Computed values

KZn4P3 [R-3m], temperature: 300, doping: 20 / r2SCAN / complexity factor with 10²⁰ holes per cm³ at 300 K: 2.8 / peak power factor with holes at 300 K for 10 fs: 8.9 μW/(cm K²) / peak power factor with holes at 300 K for 10 fs along the best axis: 13.4 μW/(cm K²) / ratio of the best axis's peak power factor with holes at 300 K to the worst axis's at that doping: 39.1